Simulation summary

Task: estimate the DFT-r2SCAN result for an additional Ar atom in a-WSi<sub>2</sub> (in one cell, at the most stable site, with nearby atoms Si 2.72, Si 2.78, Si 2.86, Si 2.92, Si 3.05, Si 3.13, Si 3.37, W 3.37, Si 3.40, Si 3.42, Si 3.43, W 3.44, W 3.63, W 3.70, W 3.72, W 3.73, W 4.07, W 4.19 Å away) (remark: a most stable site has a host atom moved to another place, and a lower one may have been missed; a learned potential made the glass).
Answer: Ar net atomic charge (Bader partitioning) -0.13 e, estimated argon partial volume v_Ar 11.6 Å³ and largest displacement of any host atom (here Si) 2.58 Å